Simulation summary

TaW3S8 (#44), substitutional P impurity at the S site (site 4 of 4), substituted fraction x = 1/16 by r²SCAN+D3(BJ)-ATM => electronic DOS in a window of about ±0.4 eV centered on the Fermi energy 0.248 states/eV per atom
Nb2Cr3Si (P63/mmc), neutral Cr vacancy, 36-atom cell by HSEsol => electronic DOS in a window of about ±0.4 eV centered on the Fermi energy 0.465 states/eV per atom
Y5Ge3 (#193), substitutional Au impurity at the Ge site, substituted fraction x = 1/12 by r²SCAN+rVV10 => electronic DOS in a window of about ±0.4 eV centered on the Fermi energy 0.593 states/eV per atom
Y2Cu4AlGe3 (#21), substitutional Zn impurity at the Ge site (5-fold site), substituted fraction x = 1/9 by HSE06 hybrid DFT => electronic DOS in a window of about ±0.4 eV centered on the Fermi energy 0.265 states/eV per atom